Calculated properties

Calculations on orthorhombic AlGa2NAs2 (space group No. 44) (+1.5% uniaxial strain parallel to [100]) with HSE06 hybrid DFT yield a theoretical band gap of 0.48 eV. Calculations on rhombohedral Pb2ZnSnTe4 (space group No. 166) with DFT (PBEsol) yield a theoretical band gap of 0.00 eV.